| Formula | System | Theory | Remark | Result |
|---|---|---|---|---|
| short-circuited RuAl/PbTiO₃/RuAl (001) heterostructure with Ru-terminated RuAl and with PbTiO₃ in the tetragonal P4mm phase | 17 cation planes thick, ending in TiO2, CsCl-type RuAl strained to fit the film, abrupt single-domain model, at the interface that the polarization points away from | r2SCAN+rVV10 | not checked against measurements; the electrode is strained by up to 8.0% | areal number density of film O to electrode Ru contacts 13.3 per nm²; min. contact length (film O to electrode Ru) 2.03 Å; mean interfacial bond length between film O and electrode Ru 2.03 Å; areal number density of film Ti to electrode Ru contacts 26.6 per nm²; min. contact length (film Ti to electrode Ru) 3.02 Å; mean interfacial bond length between film Ti and electrode Ru 3.02 Å |
| short-circuited SrRuO₃/BaTiO₃/SrRuO₃ (001) capacitor with a tetragonal P4mm film and RuO₂-terminated electrodes | 17 cation planes thick, ending in BaO, at -3% biaxial strain, cubic perovskite SrRuO3 strained to fit the film, abrupt single-domain model, at the interface that the polarization points away from | r2SCAN+rVV10 | not checked against measurements | areal number density of film O to electrode Ru contacts 6.8 per nm²; min. contact length (film O to electrode Ru) 1.97 Å; mean interfacial bond length between film O and electrode Ru 1.97 Å; areal number density of film Ba to electrode O contacts 27.0 per nm²; min. contact length (film Ba to electrode O) 2.94 Å; mean interfacial bond length between film Ba and electrode O 2.94 Å |
| MFM capacitor at V = 0 (film: Pca21 Hf₀.₅Zr₀.₅O₂ (111), both electrodes: Ru (0001)) | 6 cation planes thick, ordered alloy, at -1% biaxial strain, hcp Ru strained to fit the film, abrupt single-domain model, polarization counted from cubic fluorite, at the interface that the polarization points toward | r2SCAN+rVV10 | not checked against measurements | areal number density of film O to electrode Ru contacts 6.8 per nm²; min. contact length (film O to electrode Ru) 2.04 Å; mean interfacial bond length between film O and electrode Ru 2.10 Å; areal number density of film Zr to electrode Ru contacts 18.0 per nm²; min. contact length (film Zr to electrode Ru) 2.95 Å; mean interfacial bond length between film Zr and electrode Ru 3.41 Å |
| short-circuited RuAl/KNbO₃/RuAl (001) heterostructure with Ru-terminated RuAl and with KNbO₃ in the tetragonal P4mm phase | 17 cation planes thick, ending in KO, CsCl-type RuAl strained to fit the film, abrupt single-domain model, at the interface that the polarization points toward | r2SCAN+rVV10 | not checked against measurements; the electrode is strained by up to 5.8% | areal number density of film O to electrode Ru contacts 6.3 per nm²; min. contact length (film O to electrode Ru) 2.12 Å; mean interfacial bond length between film O and electrode Ru 2.12 Å; areal number density of film K to electrode Ru contacts 31.7 per nm²; min. contact length (film K to electrode Ru) 2.66 Å; mean interfacial bond length between film K and electrode Ru 3.45 Å |